* CsClF (I4/mmm): LDA calculated energy gap 3.21 eV
* Sc4Au3In (R-3m), +2% biaxial strain in the (10-10) plane: LDA average volume per atom 19.1 A^3/atom
* Al2SbAs (P4/mmm), uniaxial ε_[110] = +2.4%, ε_⊥ = 0: TM (remark: doubtful) strain energy 5.383 meV per atom
* Ta2NbV3Mn6 (Cmmm): r²SCAN mean Ta–neighbor distance (14 nearest neighbors) 2.756 angstrom